DFT results

* amorphous InGaZnO4 (cooled at 270 K/ps), O atom (neighbours Zn at 1.89 Å (which has 4 O), Zn at 1.95 Å (5 O), In at 2.02 Å (5 O); 3.09 Å from the defect) at an O vacancy (charge +2; the missing O was bonded to 1 In, 1 Ga and 2 Zn; nearest metals In at 2.4 Å, Zn at 2.4 Å, Ga at 2.6 Å, Zn at 3.0 Å and Zn at 3.2 Å): LAK ΔSCF on r2SCAN geometries (remark: not checked against measurements; a learned potential made the glass; without the cell's charged background, about 0.2 eV higher per unit of positive charge) core-level O 1s binding-energy shift (relative to its element's mean in the defect-free film) -0.99 eV
* amorphous phase of In-Ga-Zn-O with 3:1:2 cation stoichiometry, O atom (of a hydroxyl; neighbours Zn at 2.14 Å (which has 5 O), In at 2.15 Å (6 O), In at 2.57 Å (6 O); H at 0.979 Å; 0.98 Å from the defect) at interstitial H (charge +1; as a hydroxyl; nearest metals Zn at 2.4 Å, In at 2.5 Å, In at 2.7 Å, Ga at 3.0 Å and In at 3.0 Å): r2SCAN ΔSCF (remark: a learned potential made the glass; without the cell's charged background, about 0.2 eV higher per unit of positive charge) core-level O 1s binding-energy shift (relative to its element's mean in the defect-free film) 0.89 eV
* bare RuAl(110), O atom (bonded to 2 Al and 2 Ru of the surface) of reacted NO (split into N (on Al and Ru) and O (on Al and Ru)), coverage 1.00 per nm²: r2SCAN ΔSCF on r2SCAN+rVV10 geometries (remark: not checked against measurements; other products may be lower) core-level O 1s binding-energy shift (relative to O bonded to 2 H in gaseous H2O, after adding the adsorbate-free surface's work function) -5.60 eV, initial-state part of the O 1s shift (relative to O bonded to 2 H in gaseous H2O, after adding the adsorbate-free surface's work function) 0.24 eV, final-state (screening) part of the O 1s shift (relative to O bonded to 2 H in gaseous H2O, after adding the adsorbate-free surface's work function) -5.84 eV
* monoclinic HfO2(010) sandwiched between TiN(001) electrodes with an excess of 3.7 O atoms/nm², O atom (bonded to 3 Hf at 2.02 to 2.16 Å; 2.7 Å from the defect's centre; 4.4 Å into the monoclinic HfO2(010) from the electrode's outer plane) at C on O's site (2.2 Å into the monoclinic HfO2(010) from the electrode's outer plane) in a stack: LAK ΔSCF on r2SCAN geometries (remark: atoms' shifts narrowly missed their lab check; one small model of the interface; the shift's zero is unsure by a few tenths of an eV) core-level O 1s binding-energy shift (relative to the mean line 3 to 5.5 Å from the metal in the monoclinic HfO2(010) without the defect) -0.66 eV
* anatase TiO2 [I41/amd], H interstitial (H_i), charge +1, atom: O with 1 H at 0.98 Å and 3 Ti at 2.09 to 2.18 Å, 1.0 Å from the defect: PBEsol ΔSCF on r2SCAN geometries (remark: such values missed their lab check; r2SCAN's shift here is over 25% off that measured for like bonds) core-level O 1s binding-energy shift (relative to the perfect crystal) 1.68 eV
* silanol-terminated SiO2 (α-cristobalite, (101) face) with 4.9 single ≡Si–OH sites per nm², O atom (in Cl3GeH2HfO3; bonded to H and Ge; accepting an H bond from O, donating an H bond to O; one of 2 alike) of the adsorbed product of the step Ge-O-H* + HfCl4 → Ge-O-HfCl3* + HCl (earlier: GeCl4 binds at O-H and loses Cl as HCl, then H2O replaces the grafted group's Cl with OH, releasing HCl (three times)), coverage = 0.61/nm2: PBEsol ΔSCF on r2SCAN+rVV10 geometries (remark: not checked against measurements; the product may have lower forms) core-level O 1s binding-energy shift (relative to O bonded to 2 H in gaseous H2O) -2.04 eV
* amorphous phase of In-Ga-Zn-O with 4:2:3 cation stoichiometry, O atom (neighbours Zn at 1.87 Å (which has 4 O), In at 2.06 Å (5 O), In at 2.08 Å (6 O)), defect-free, melt-quenched sample 2: HSE06 ΔSCF on r2SCAN geometries (remark: not checked against measurements; a learned potential made the glass) core-level O 1s binding-energy shift (relative to its element's mean in the defect-free film) -0.53 eV
* hydroxylated α-Al2O3(0001) slab carrying 15.3 bridging OH groups per square nanometer of surface, O atom (in a molecule with no bond to the surface; bonded to C; accepting 2 H bonds from O) of intact adsorbed HCOOH, coverage = 0.73/nm2: PBEsol ΔSCF on r2SCAN+rVV10 geometries (remark: not checked against measurements) core-level O 1s binding-energy shift (relative to O bonded to C in gaseous HCOOH) -1.98 eV
* HfO2/SiO2 on Si(001) (model 2), O atom (bonded to 2 Si at 1.60 to 1.68 Å with an angle of 146°; 3.0 Å from the defect's centre; 1.0 Å into the amorphous SiO2 from the Si/SiO2 interface at the channel's upper face) at a Si dangling bond (backed by three Si) (charge -1; 0.4 Å into the Si from the Si/SiO2 interface at the channel's upper face) in a stack: r2SCAN ΔSCF on HSE06 geometries (remark: atoms' shifts narrowly missed their lab check; one small model of the interface) core-level O 1s binding-energy shift (relative to the mean line inside the amorphous SiO2 on the channel's upper face without the defect) -1.44 eV
* amorphous phase of In-Ga-Zn-O with 5:1:6 cation stoichiometry, O atom (neighbours Zn at 1.94 Å (which has 3 O), In at 2.09 Å (6 O), In at 2.16 Å (6 O); 3.1 Å from the defect) at an O vacancy (charge 0; the missing O was bonded to 1 In, 1 Ga and 1 Zn; nearest metals Zn at 1.5 Å, Ga at 1.7 Å, In at 2.7 Å, Zn at 3.2 Å and Zn at 3.4 Å): HSE06 ΔSCF on r2SCAN geometries (remark: not checked against measurements; a learned potential made the glass; it may ionize in a larger cell) core-level O 1s binding-energy shift (relative to its element's mean in the defect-free film) -1.34 eV
* amorphous phase of In-Ga-Zn-O with 2:1:1 cation stoichiometry, O atom (neighbours Zn at 1.99 Å (which has 4 O), In at 2.07 Å (5 O), In at 2.24 Å (6 O); 2.63 Å from the defect) at interstitial H (charge -1; as H on metal; nearest metals In at 1.7 Å, In at 2.1 Å, Zn at 2.5 Å, In at 3.2 Å and In at 3.4 Å): r2SCAN ΔSCF (remark: not checked against measurements; a learned potential made the glass; usually not the lowest form at this charge; includes a lasting rearrangement of the glass; without the cell's charged background, about 0.2 eV higher per unit of positive charge) core-level O 1s binding-energy shift (relative to its element's mean in the defect-free film) -0.93 eV
* beta-Ga2O3, As atom occupying a Ga lattice site (As_Ga), charge 0, on the Ga site with 6 O at 1.94 to 2.07 Å, atom: O with 2 Ga at 1.86 to 2.04 Å and 1 As at 1.91 Å, 1.9 Å from the defect: PBEsol ΔSCF on r2SCAN geometries (remark: such values missed their lab check) core-level O 1s binding-energy shift (relative to the same site in the perfect crystal) 0.27 eV, core-level O 1s binding-energy shift (relative to the mean over O's sites in the perfect crystal) 0.05 eV
* amorphous In-Ga-Zn oxide (In:Ga:Zn = 1:3:6), O atom (of a hydroxyl; neighbours Ga at 1.91 Å (which has 5 O), In at 2.23 Å (6 O), Zn at 2.24 Å (6 O); H at 0.994 Å; 0.99 Å from the defect) at interstitial H (charge +1; as a hydroxyl; nearest metals Ga at 2.3 Å, Zn at 2.5 Å, In at 2.6 Å, In at 2.9 Å and Ga at 2.9 Å): HSE06 ΔSCF on r2SCAN geometries (remark: a learned potential made the glass; without the cell's charged background, about 0.2 eV higher per unit of positive charge) core-level O 1s binding-energy shift (relative to its element's mean in the defect-free film) 1.11 eV
* B4 ZnO, Sn–Sn defect pair (Sn_Zn–Sn_Zn), charge +2, atom: O with 1 Sn at 2.02 Å and 3 Zn at 2.06 to 2.07 Å, 2.0 Å from the defect: r2SCAN ΔSCF (remark: such values missed their lab check) core-level O 1s binding-energy shift (relative to the perfect crystal) 1.39 eV, initial-state part of the O 1s shift (relative to the perfect crystal) 1.58 eV, final-state (screening) part of the O 1s shift (relative to the perfect crystal) -0.19 eV
* o-Hf0.5Zr0.5O2(100)/a-SiO2 heterostructure, O atom (bonded to 2 Hf at 1.97 to 2.64 Å and 1 Zr at 2.03 Å; 2.7 Å from the defect's centre; 3.1 Å into the orthorhombic Hf0.5Zr0.5O2 from the interface) at an O vacancy (charge 0; 5.7 Å into the orthorhombic Hf0.5Zr0.5O2 from the interface) in a stack: PBEsol ΔSCF on HSE06 geometries (remark: atoms' shifts narrowly missed their lab check; one small model of the interface; the alloy is an ordered stand-in) core-level O 1s binding-energy shift (relative to the same atom without the defect) -0.04 eV, initial-state part of the O 1s shift (relative to the same atom without the defect) 0.06 eV, final-state (screening) part of the O 1s shift (relative to the same atom without the defect) -0.10 eV
* amorphous phase of In-Ga-Zn-O with 1:1:2 cation stoichiometry, O atom (neighbours Ga at 1.83 Å (which has 4 O), Zn at 1.87 Å (4 O), Zn at 1.93 Å (4 O)), defect-free, melt-quenched sample 4: LAK ΔSCF on r2SCAN geometries (remark: not checked against measurements; a learned potential made the glass) core-level O 1s binding-energy shift (relative to its element's mean in the defect-free film) 0.03 eV
* amorphous ternary oxide containing indium and zinc in a mole ratio of 2 to 1, O atom (neighbours Zn at 1.88 Å (which has 4 O), In at 2.07 Å (5 O), In at 2.13 Å (5 O); 2.49 Å from the defect) at interstitial H (charge -1; as H on metal; nearest metals Zn at 1.6 Å, In at 2.1 Å, In at 3.1 Å, In at 3.6 Å and Zn at 3.6 Å): HSE06 ΔSCF on r2SCAN geometries (remark: not checked against measurements; a learned potential made the glass; usually not the lowest form at this charge; without the cell's charged background, about 0.2 eV higher per unit of positive charge) core-level O 1s binding-energy shift (relative to its element's mean in the defect-free film) -0.38 eV
* monoclinic ZrO2 [P21/c], interstitial Zr, charge +4, atom: O with 4 Zr at 1.98 to 2.28 Å, 2.0 Å from the defect: r2SCAN ΔSCF (remark: such values missed their lab check) core-level O 1s binding-energy shift (relative to the same site in the perfect crystal) 1.64 eV, core-level O 1s binding-energy shift (relative to the mean over O's sites in the perfect crystal) 1.42 eV, initial-state part of the O 1s shift (relative to the same site in the perfect crystal) 1.66 eV, final-state (screening) part of the O 1s shift (relative to the same site in the perfect crystal) -0.02 eV
* ordered Hf0.5Zr0.5O2 [Pc], La atom occupying a Zr lattice site (La_Zr), polar orthorhombic phase, Hf and Zr in alternate (001) planes, charge -1, atom: O with 1 Hf at 2.01 Å, 1 Zr at 2.05 Å and 1 La at 2.22 Å, 2.2 Å from the defect: HSE06 ΔSCF on r2SCAN geometries (remark: such values missed their lab check) core-level O 1s binding-energy shift (relative to the same site in the perfect crystal) -0.43 eV, core-level O 1s binding-energy shift (relative to the mean over O's sites in the perfect crystal) -0.66 eV
* SiO2/Si0.5Ge0.5(001) stack with the Si0.5Ge0.5 coherently strained to silicon, O atom (bonded to 1 H at 1.05 Å and 2 Si at 1.72 to 1.73 Å; bonded to the added H; 4.2 Å into the amorphous SiO2 from the interface) at interstitial H (charge +1; 4.8 Å into the amorphous SiO2 from the interface) in a stack: PBEsol ΔSCF on HSE06 geometries (remark: atoms' shifts narrowly missed their lab check; one small model of the interface; the alloy is an ordered stand-in) core-level O 1s binding-energy shift (relative to the same atom without the defect) 2.91 eV, initial-state part of the O 1s shift (relative to the same atom without the defect) 2.94 eV, final-state (screening) part of the O 1s shift (relative to the same atom without the defect) -0.03 eV
* Si2N2O [Cmc21], O–vacancy defect pair (O_N–V_Si), charge +1, atom: O with 2 Si at 1.63 to 1.65 Å, part of the defect: HSE06 ΔSCF on r2SCAN geometries (remark: such values missed their lab check) core-level O 1s binding-energy shift (relative to the perfect crystal) 0.86 eV
* a-HfO2/a-InGa3Zn2O8 stack, O atom (bonded to 1 N at 1.49 Å, 1 Ga at 1.91 Å and 1 Zn at 2.19 Å; bonded to the added N; 6.0 Å into the amorphous InGa3Zn2O8 from the interface) at an O vacancy with added N (charge +1; 6.7 Å into the amorphous InGa3Zn2O8 from the interface) in a stack: r2SCAN ΔSCF on HSE06 geometries (remark: atoms' shifts narrowly missed their lab check; one small model of the interface; includes a wider rearrangement of the stack) core-level O 1s binding-energy shift (relative to the mean line inside the amorphous InGa3Zn2O8 without the defect) 2.02 eV
* CoSi2(111) without adsorbates, its outer trilayer consisting of one Co plane between two Si planes, O atom (bonded to 2 Si and Co of the surface) of reacted O3 (split into 2 × O (on Si) and O (on Co and Si)), coverage = 0.91/nm2: PBEsol ΔSCF on r2SCAN+rVV10 geometries (remark: not checked against measurements; other products may be lower) core-level O 1s binding-energy shift (relative to O bonded to O in gaseous O3, after adding the adsorbate-free surface's work function) -5.06 eV
* clean (001)-oriented C54 TiSi2 surface, O atom (bonded to 2 Si and Ti of the surface) of reacted O3 (split into 3 × O (on Si and Ti)), coverage = 0.64/nm2: r2SCAN ΔSCF on r2SCAN+rVV10 geometries (remark: not checked against measurements; the thin slab distorts; the surface is metastable, as it has a lower form; other products may be lower) core-level O 1s binding-energy shift (relative to O bonded to O in gaseous O3, after adding the adsorbate-free surface's work function) -6.33 eV, initial-state part of the O 1s shift (relative to O bonded to O in gaseous O3, after adding the adsorbate-free surface's work function) -2.68 eV, final-state (screening) part of the O 1s shift (relative to O bonded to O in gaseous O3, after adding the adsorbate-free surface's work function) -3.65 eV
* hydroxylated (0001) slab of hexagonal La2O3 (OH coverage: 10.0 nm⁻²), surface O atom (bonded to H and 2 La, and to Hf of the adsorbate; level with the adsorbate-free surface's top heavy atom) beside the adsorbed product of the step O-H* + O-Hf(NEtMe)3* → (O)2Hf(NEtMe)2* + HNEtMe (earlier: Hf(NEtMe)4 binds at O-H and loses NEtMe as HNEtMe), coverage = 0.83/nm2: r2SCAN ΔSCF on r2SCAN+rVV10 geometries (remark: its lab check passed, but had no case like this; one of several forms of this termination; the surface is metastable, as it has a lower form; the substrate's O line converged slowly; the product may have lower forms; a little less sure, as it converged slowly) core-level O 1s binding-energy shift (relative to the substrate's own line) 2.84 eV, final-state (screening) part of the O 1s shift (relative to the substrate's own line) 1.36 eV
* bixbyite In2O3 [Ia-3], Li on In's site, charge 0, on the In site with 6 O at 2.13 to 2.23 Å, atom: O with 1 O at 1.51 Å, 1 Li at 2.10 Å and 2 In at 2.32 to 2.36 Å, 2.1 Å from the defect: PBEsol ΔSCF on r2SCAN geometries (remark: such values missed their lab check) core-level O 1s binding-energy shift (relative to the perfect crystal) 1.67 eV
* GaAs (110) face with all top gallium sites singly occupied by OH and all top arsenic sites singly occupied by hydrogen, O atom (in ClMoO2; bonded to Mo; one of 2 alike) of the adsorbed product of the step O-H* + MoO2Cl2 → O-MoO2Cl* + HCl, coverage = 0.74/nm2: PBEsol ΔSCF on r2SCAN+rVV10 geometries (remark: not checked against measurements; the surface is metastable, as it has a lower form; the product may have lower forms; less sure, as electrons probably drifted into a level that the hole pulls down) core-level O 1s binding-energy shift (relative to O bonded to Mo in gaseous MoO2Cl2) -2.71 eV
* amorphous In-Ga-Zn oxide (In:Ga:Zn = 2:1:2), O atom (of a hydroxyl; neighbours Zn at 1.94 Å (which has 4 O), Zn at 2.03 Å (4 O), In at 2.43 Å (6 O); H at 0.973 Å; 0.97 Å from the defect) at interstitial H (charge -1; as a hydroxyl; nearest metals Zn at 2.3 Å, In at 2.5 Å, Zn at 2.5 Å, In at 2.6 Å and Ga at 2.7 Å): LAK ΔSCF on r2SCAN geometries (remark: a learned potential made the glass; it may ionize in a larger cell; metals trap two of the electrons, and in HSE06 such forms are almost never as stable as charge +1; includes a lasting rearrangement of the glass; without the cell's charged background, about 0.2 eV higher per unit of positive charge) core-level O 1s binding-energy shift (relative to its element's mean in the defect-free film) 1.04 eV
* amorphous In-Ga-Zn oxide (In:Ga:Zn = 3:1:1), O atom (neighbours Ga at 1.95 Å (which has 5 O), In at 2.12 Å (6 O), In at 2.18 Å (6 O), In at 2.18 Å (6 O)), defect-free, quenched sample 3: r2SCAN ΔSCF (remark: not checked against measurements; a learned potential made the glass) core-level O 1s binding-energy shift (relative to its element's mean in the defect-free film) -0.05 eV
* Al2O3/Si(001), O atom (bonded to 2 Si at 1.72 to 1.73 Å and 1 Al at 1.97 Å; 0.2 Å into the amorphous Al2O3 from the interface) in a stack: r2SCAN ΔSCF on HSE06 geometries (remark: atoms' shifts narrowly missed their lab check; one small model of the interface) core-level O 1s binding-energy shift (relative to the mean line inside the amorphous Al2O3) 0.70 eV
* a-SiO2/a-InGaZnO4 stack, O atom (bonded to 1 Si at 1.60 Å and 1 In at 2.07 Å with an angle of 131°; 5.4 Å from the defect's centre; 0.1 Å into the amorphous InGaZnO4 from the interface) at an O vacancy with added N (charge -1; 0.9 Å into the amorphous InGaZnO4 from the interface) in a stack: r2SCAN ΔSCF on HSE06 geometries (remark: atoms' shifts narrowly missed their lab check; one small model of the interface) core-level O 1s binding-energy shift (relative to the mean line inside the amorphous InGaZnO4 without the defect) -0.14 eV
* 4H-SiC [P63mc], B on C's site next to interstitial O, 4H polytype, charge +1, on the C site with 4 Si at 1.89 Å, atom: O with 1 B at 1.38 Å and 2 Si at 1.75 to 1.76 Å, part of the defect: PBEsol ΔSCF on r2SCAN geometries (remark: such values missed their lab check) core-level O 1s binding-energy shift (relative to O on C's site at charge +2) -0.62 eV